1. BeZnTe2 (P-4m2), +0.75% [001] uniaxial strain: PET-OMAD-S (machine-learned potential) volume 25.0 Å³ per atom